DFT results

PBEsol ΔSCF on r²SCAN+rVV10 geometries predicts that a surface Ti atom (bonded to 5 O, and to N of the adsorbate; 0.7 Å below the adsorbate-free surface's top heavy atom) beside intact adsorbed benzotriazole on TiO$_2$(101) (anatase, clean surface) (θ = 0.86 nm⁻²) (remark: its lab check passed, but had no case like this; less sure, as electrons probably drifted into a level that the hole pulls down; less sure for a transition metal in a compound) has a ΔE$_B$(Ti 2p3/2) relative to the substrate line of 0.00 eV.
PBEsol ΔSCF on r²SCAN+rVV10 geometries predicts that a surface Ti atom (bonded to 5 N, and to Cl of the adsorbate; 0.1 Å below the adsorbate-free surface's top heavy atom; one of 2 alike) beside the adsorbed product of the step TiCl3* → TiCl2* + Cl* (earlier: TiCl4 dissociates at its bond to Cl) on bare (100) face of TiN (θ = 0.86 nm⁻²) (remark: its lab check passed, but had no case like this; the product may have lower forms) has a ΔE$_B$(Ti 2p3/2) relative to the substrate line of 0.09 eV.